Simulation summary

Crystal & System & Functional & Remark & Result \\
\hline
gaseous InMe(NMe2) & name: (dimethylamido)(methyl)indium & binary-encounter-Bethe (BEB) theory on G0W0 levels//ωB97X-D3(BJ) & this method missed its lab check & total electron-impact ionization cross section at the peak 17.2 Å² \\
gaseous SnH3(OiPr) & name: trihydrido(isopropoxo)tin & binary-encounter-Bethe (BEB) theory on G0W0 levels//ωB97X-D3(BJ) & this method missed its lab check & total electron-impact ionization cross section at the peak 15.7 Å² \\
gaseous WCl5(NHtBu) & name: (tert-butylamido)pentachlorotungsten & binary-encounter-Bethe (BEB) theory on G0W0 levels//ωB97X-D3(BJ) & not checked against measurements & total electron-impact ionization cross section at the peak 36.3 Å²; electron kinetic energy at the ionisation cross-section peak (E$_{peak}$) 70 eV \\
gaseous GeI4 & name: germanium tetraiodide & binary-encounter-Bethe (BEB) theory on G0W0 levels//ωB97X-D3(BJ) & this method missed its lab check & total electron-impact ionization cross section at the peak 25.5 Å² \\
gaseous TaCl5(NCMe) & name: (acetonitrile)pentachlorotantalum & binary-encounter-Bethe (BEB) theory on G0W0 levels//ωB97X-D3(BJ) & not checked against measurements & total electron-impact ionization cross section at the peak 28.9 Å²; electron kinetic energy at the ionisation cross-section peak (E$_{peak}$) 69 eV \\
gaseous LaH(vinyl)2 & name: hydridodivinyllanthanum & binary-encounter-Bethe (BEB) theory on G0W0 levels//ωB97X-D3(BJ) & not checked against measurements & total electron-impact ionization cross section at the peak 18.2 Å²; electron kinetic energy at the ionisation cross-section peak (E$_{peak}$) 64 eV \\
gaseous IrMe2 & name: dimethyliridium & binary-encounter-Bethe (BEB) theory on G0W0 levels//ωB97X-D3(BJ) & not checked against measurements & total electron-impact ionization cross section at the peak 15.0 Å²; electron kinetic energy at the ionisation cross-section peak (E$_{peak}$) 68 eV \\
gaseous Ta(O)H(OiPr)2 & name: hydridodiisopropoxooxotantalum & binary-encounter-Bethe (BEB) theory on G0W0 levels//ωB97X-D3(BJ) & not checked against measurements & total electron-impact ionization cross section at the peak 27.0 Å²; electron kinetic energy at the ionisation cross-section peak (E$_{peak}$) 79 eV \\
gaseous Ru(cod) & name: (1,5-cyclooctadiene)ruthenium & binary-encounter-Bethe (BEB) theory on G0W0 levels//ωB97X-D3(BJ) & not checked against measurements & total electron-impact ionization cross section at the peak 31.9 Å²; electron kinetic energy at the ionisation cross-section peak (E$_{peak}$) 68 eV \\
gaseous IrO & name: iridium monoxide & binary-encounter-Bethe (BEB) theory on G0W0 levels//ωB97X-D3(BJ) & not checked against measurements; a ground state's spin is unsure & total electron-impact ionization cross section at the peak 8.83 Å²; electron kinetic energy at the ionisation cross-section peak (E$_{peak}$) 74 eV \\
gaseous CH3I & name: iodomethane & binary-encounter-Bethe (BEB) theory on G0W0 levels//ωB97X-D3(BJ) & this method missed its lab check & total electron-impact ionization cross section at the peak 8.84 Å² \\
gaseous SnHMe & name: hydrido(methyl)tin & binary-encounter-Bethe (BEB) theory on G0W0 levels//ωB97X-D3(BJ) & this method missed its lab check & total electron-impact ionization cross section at the peak 8.72 Å² \\
gaseous Os(OH)3 & name: trihydroxoosmium & binary-encounter-Bethe (BEB) theory on G0W0 levels//ωB97X-D3(BJ) & not checked against measurements & total electron-impact ionization cross section at the peak 13.0 Å²; electron kinetic energy at the ionisation cross-section peak (E$_{peak}$) 81 eV \\
gaseous ZrCpCl3 & name: trichloro(cyclopentadienyl)zirconium & binary-encounter-Bethe (BEB) theory on G0W0 levels//ωB97X-D3(BJ) & not checked against measurements & total electron-impact ionization cross section at the peak 25.9 Å²; electron kinetic energy at the ionisation cross-section peak (E$_{peak}$) 70 eV \\
gaseous B(OH) & name: hydroxoboron & binary-encounter-Bethe (BEB) theory on G0W0 levels//ωB97X-D3(BJ) & this method missed its lab check & total electron-impact ionization cross section at the peak 3.85 Å² \\
gaseous TiF4(NH3) & name: amminetetrafluorotitanium & binary-encounter-Bethe (BEB) theory on G0W0 levels//ωB97X-D3(BJ) & not checked against measurements & total electron-impact ionization cross section at the peak 11.0 Å²; electron kinetic energy at the ionisation cross-section peak (E$_{peak}$) 108 eV \\
gaseous BF(OH) & name: fluoro(hydroxo)boron & binary-encounter-Bethe (BEB) theory on Hartree-Fock orbitals with an ωB97M-V threshold & this method missed its lab check & total electron-impact ionization cross section at the peak 4.25 Å² \\
gaseous SrMe2 & name: dimethylstrontium & binary-encounter-Bethe (BEB) theory on Hartree-Fock orbitals with an ωB97M-V threshold & this method missed its lab check & total electron-impact ionization cross section at the peak 12.3 Å² \\